Computed values

Q: What does r²SCAN+rVV10 give for a top Zr atom (originally bonded to 6 F; already out on the surface, 6.4 Å from its lattice site) carrying 3 OCH3 (the surface has 3 F fewer) on fluorine-terminated m-ZrO2(-111) with a F surface density of 18.0 nm⁻² (after surface restructuring, in a cell of 1.33 nm²) (remark: includes a rearrangement of the surface; the surface has many rebuilt forms, and lower ones may exist; the surface is metastable, as it has a lower form)?
A: The Bader partial charge on the zirconium atom is 2.71 e, the net Bader charge of all ligands is -1.71 e, the Zr atom outward displacement is -2.68 Å, the shortest bond length between the Zr atom and the surface is 2.05 Å and the CN of Zr to the surface (remaining bonds, excluding ligands) is 5.

Task: estimate the RPBE result for grain boundary diffusion of Ta in bcc Mo along the Σ5(310)[001] symmetric tilt boundary (remark: the same calculation in r2SCAN missed its lab check; may depend on the cell's width).
Answer: E_m of the Ta interstitial/interstitialcy along [001] 1.11 eV and E_m of the Ta interstitial/interstitialcy along [1-30] 1.96 eV

Q: What does ωB97M-V/SMD//B3LYP-D4 give for the aqueous-phase reaction of HF with SiH(SiH3)2-SiH3 (Si cluster model) that breaks the Si-Si bond (1 M etchant, 4 more waters treated explicitly, associative channel) (remark: this method missed its lab check)?
A: The relative Gibbs energy of the pre-reactive complex (25 °C, separated reactants as zero) is 30.6 kJ/mol, the G_rel of the 1st TS (Si–F formation with 2-fold H transfer, 25 °C, separated reactants as reference) is 84.2 kJ/mol, the ΔG(separated reactants → intermediate adduct) at 25 °C is 80.9 kJ/mol, the TS2 free energy referenced to the infinitely separated reactants (Si–Si bond rupture and H transfer, 25 °C) is 119.4 kJ/mol and the ΔG_PC relative to isolated reactants (T = 25 °C) is -40.3 kJ/mol.

Q: What does rev-vdW-DF2 give for the HfSi(210) surface reaction CH3NH* → CH3N* + H* (Si-terminated slab, cell edges b < c < a) (remark: this method missed its lab check)?
A: The forward activation barrier from the adsorbed reactant is 0.77 eV.

Q: What does harmonic transition-state theory on optB88-vdW//rev-vdW-DF2 give for the reaction HCl* → Cl* + H* on Si-terminated IrSi(011) (axes b < a < c) precovered with 5.1 OH per nm² (periodic surface cell of 1.57 square nanometres) (remark: the same calculation in rev-vdW-DF2 missed its lab check on clean surfaces' barriers; any barrier to entering the layer is left out)?
A: The log10 of the reactive uptake coefficient at 300 °C, excluding site blocking by the layer is -0.1.

Task: estimate the r²SCAN on HSE06 geometries result for a defect pair of Ti substituting for Al and Ca substituting for Al (Ti_Al–Ca_Al) in AlN (charge +1, spin 1/2, about C1 symmetry, nucleus: Al with 4 N at 1.85 to 1.90 Å, 1.9 Å from the atom with the most spin, the higher in isotropic coupling's size of 2 such).
Answer: aluminum-27 nuclear quadrupole coupling eQV_zz/h 5.72 MHz and integrated spin magnetization in the atom's Voronoi volume -0.006 electrons

Q: What does HSE06//r²SCAN+rVV10 give for the reaction 1/2 I2(g) → I(surface) on Si(111) slab with I surface coverage of 10.4 atoms per square nanometre, built from the bare (2×2) surface with adatoms and rest atoms (in-plane supercell area: 1.53 nm2) (remark: r2SCAN+rVV10 missed its lab check on metals; a rebuilt layer, which a real surface needn't reach)?
A: The average reaction energy from zero to this coverage is -1.05 eV and the interval-averaged reaction energy (coverage from 7.8/nm² to the current coverage) is 0.17 eV.

Q: What does r²SCAN on r²SCAN+rVV10 geometries give for a C atom (in C4H10Ga; bonded to 3 H and C; one of 2 alike) of reacted GaEt3 (split into C4H10Ga (on Ge) and C2H5 (on Ge)) on Ge(100)-p(2×2) (clean, buckled dimers) (adsorbed at a surface density of 0.78 × 10¹⁴ per cm²) (remark: other products may be lower)?
A: The ground-state Bader charge of C is 0.09 e, the Bader charge of C with the core hole (hole charge included) is -1.08 e, the adsorbate's uptake of Bader electrons in response to core ionisation (overstates the charge transfer) is 0.25 and the initial-state ΔBE(C 1s) range across like atoms (max − min) is 0.06 eV.

Task: estimate the LAK on r²SCAN geometries result for a Ga atom (bonded to 6 O at 1.91 to 2.17 Å) in amorphous In-Ga oxide (In:Ga = 1:2) (defect-free, quenched sample 4) (remark: such values missed their lab check; a learned potential made the glass).
Answer: ⁷¹Ga NMR quadrupolar coupling parameter C_Q -6.2 MHz

Q: What does optB86b-vdW give for a parallel bilayer of BN sliding from Ab Bc to Ab Ca stacking (at +4% biaxial strain, sites lettered from the bottom, anions in capitals) (remark: not checked against measurements; this method probably binds layers somewhat too strongly)?
A: The interlayer binding energy E_b is 23.25 meV Å⁻², the energy barrier for interlayer sliding is 5.30 meV per unit cell and the interlayer slip barrier per unit interface area is 0.899 meV Å⁻².

Q: What does HSE06 ΔSCF give for a Si atom (bonded to 4 O at 1.58 to 1.70 Å; 1.8 Å from the defect's centre; 1.1 Å into the amorphous SiO2 from the interface) at an O vacancy (charge +2; 0.6 Å into the amorphous SiO2 from the interface) in a stack of interface model of monoclinic HfO2(001) on a-SiO2 (remark: atoms' shifts narrowly missed their lab check; one small model of the interface; atoms move off their sites; the frozen core made Si's shifts 12% too large in test molecules)?
A: The Si 2p core-level shift (CLS) referenced to the same atom in the defect-free cell is 1.70 eV.

Task: estimate the r²SCAN molecular dynamics result for the recoil ejection of Au from the surface of clean (100) surface of gold (outermost gold atom, bonded to 8 Au neighbors in the surface, launched outward along the normal with 4.465 eV, 1.35 nm² surface cell at 0 K, one trajectory).
Answer: restoring force on Au at 262.35 fs 0.53 eV/Å and restoring force on Au at 346.35 fs 0.26 eV/Å

Task: estimate the HSE06 ΔSCF on r²SCAN+rVV10 geometries result for a C atom (in C12H29N3Ta; bonded to 3 H and C; one of 7 alike) of the adsorbed product of the step N-H* + Ta(NtBu)(NEt2)3 → N-Ta(NtBu)(NEt2)2* + HNEt2 on (0001)-oriented β-Si3N4 with surface concentrations of 6.0 × 10¹⁴ NH2/cm² and 6.0 × 10¹⁴ NH/cm² (adsorbed at a surface density of 0.67 × 10¹⁴ per cm²) (remark: not checked against measurements; the product may have lower forms).
Answer: core-level C 1s binding-energy shift (relative to C bonded to 3 H and C in gaseous Ta(NtBu)(NEt2)3, C-C 1.53 Å) -0.68 eV

Task: estimate the harmonic transition-state theory on RPBE//rev-vdW-DF2 result for the transfer of the cyclo[CCHCHCHCH] ligand from adsorbed Ti(cyclo[CCHCHCHCH])Cl3 to the Si/Ti-terminated Ti5Si3(0001) surface to leave adsorbed TiCl3 (remark: the program warned about an electronic state).
Answer: log₁₀(k_−1/s⁻¹), reverse step, per site with θ = 1 for each reacting adsorbate, T = 300 °C 4.0

Q: What does G0W0@ωB97X-D3(BJ)//ωB97X-D3(BJ) give for gaseous PMe3 (name: trimethylphosphine) (remark: not checked against measurements)?
A: The electron binding energy of occupied level 8, numbered downward from the highest with degenerate levels taken together is 22.4 eV and the electron binding energy of occupied level 9, numbered downward from the highest with degenerate levels taken together is 24.0 eV.

Task: estimate the r²SCAN+rVV10 on rev-vdW-DF2 geometries result for an ordered monolayer of the phosphonic acid C18H39O3P (R-PO(OH)2 → RPO3H* + ½ H2, R = octadecyl) on bare Al(111) substrate (remark: not checked against measurements; a thicker slab binds a little more weakly; a small difference, which magnifies errors).
Answer: ΔE per added molecule (3.63 → 4.15 molecules/nm², ΔE < 0 favorable) -3.5 eV and ΔE per added molecule (4.15 → 4.84 molecules/nm², ΔE < 0 favorable) -4.1 eV

Q: What does PBEsol give for the band of the Si-O stretch of OH bonded to Si (2 modes per cell) at the reacting site after the step O-HfBr3* + NH3 → O-HfBr2(NH2)* + HBr (earlier: HfBr4 binds at O-H and loses Br as HBr) on (101) surface of α-cristobalite SiO2 with 4.9 Q³ silanols/nm² (slab model with a cell area of 1.6 nm²) (remark: not checked against measurements; another conformer than in r2SCAN+rVV10; the product may have lower forms; rough, from few k-points)?
A: The infrared band strength per cell, summed over the two in-plane axes is 230 km/mol.

Q: What does RPBE give for H diffusion along the coincidence interface of Ru(0001) with N-terminated wurtzite AlN(000-1) (matched at 4:3 surface cells, rotated by 30°, AlN strained by 0.5% and 0.5%) (remark: the same calculation in r2SCAN missed its lab check; an idealized interface)?
A: The energy change on segregation from the lowest-energy site in bulk Ru (negative if energetically favourable) is -0.02 eV.

Task: estimate the HSE06 result for Zn_Si near the a-SiO2/a-InGaZnO4 interface (layer: amorphous SiO2, distance from interface 1: 2.3 Å, bonded atoms: 4 O) (remark: one site in one model).
Answer: net spin magnetic moment in charge state -2 0.00 μ_B, closest-neighbor bond length of the Zn atom, to O, charge state -2 1.819 Å and intrinsic atomic orbital (IAO) partial charge of Zn in charge state -2 1.51 e

Q: What does HSE06 give for W on Hf's site in HfO2 [Pca21] (charge -1, spin 3/2, about C1 symmetry, nucleus: O with 3 Hf at 2.10 to 2.23 Å and 1 W at 2.23 Å, 2.23 Å from the atom with the most spin) (remark: the electron may be partly the host's own)?
A: The principal component of A(¹⁷O) with the smallest absolute value is -1.70 MHz, the intermediate-magnitude principal value of the ¹⁷O hyperfine tensor is -4.85 MHz, the oxygen-17 hyperfine interaction tensor eigenvalue farthest from zero is -6.81 MHz and the core contribution to the ¹⁷O Fermi contact term is 1.03 MHz.

Q: What does binary-encounter-Bethe (BEB) theory on Hartree-Fock orbitals with an ωB97M-V threshold give for gaseous SiCl3(dmp) (name: trichloro(3-dimethylaminopropyl)silane) (remark: this method missed its lab check)?
A: The maximum total electron-impact ionization cross section is 26.6 Å².

Q: What does PBEsol on HSE06 geometries give for C on Al's site next to La on Al's site in alpha-Al2O3 [R-3c] (charge 0, spin 1/2, about C1 symmetry, nucleus: La with 10 O at 2.11 to 2.97 Å, part of the defect, 3.17 Å from the atom with the most spin) (remark: the isotropic part lacks core polarization)?
A: The isotropic part of the ¹³⁹La hyperfine tensor is 6.83 MHz and the anisotropic ¹³⁹La hyperfine coupling constant b (A∥ = a + 2b) is 2.78 MHz.

Task: estimate the LAK on r²SCAN geometries result for an O atom (neighbours Ga at 1.89 Å (which has 3 O), Ga at 1.90 Å (4 O), Zn at 1.95 Å (4 O); 3.06 Å from the defect) at an O vacancy with one H 3.2 Å away (charge 0; as H on metal; the missing O was bonded to 2 Ga and 1 Zn; the metals nearest to the vacant site are Ga at 1.6 Å, Zn at 1.7 Å, Zn at 2.6 Å, Ga at 3.1 Å and Ga at 3.2 Å) in amorphous Ga-Zn-O with Ga:Zn = 1:1 (remark: a learned potential made the glass; this form is never the stable one in HSE06).
Answer: local s spin magnetization inside the PAW sphere 0.005 electrons and p component of the local spin magnetization in the PAW sphere 0.052 electrons

Q: What does HSE06 give for a defect pair of Ge substituting for Si and B substituting for Si (Ge_Si–B_Si) in 4H-SiC (4H polytype, charge 0, spin 1/2, on the hexagonal site of Si and the hexagonal site of Si, about C1 symmetry, nucleus: B with 3 C at 1.64 to 1.67 Å, part of the defect, 2.42 Å from the atom with the most spin)?
A: The nuclear quadrupole coupling constant of ¹¹B is 3.86 MHz, the quadrupolar asymmetry parameter η_Q is 0.04, the integrated spin magnetization in the atom's Voronoi volume is 0.025 electrons, the integrated s spin density inside the atomic PAW sphere is -0.001 electrons and the integrated p spin density inside the atomic PAW sphere is 0.002 electrons.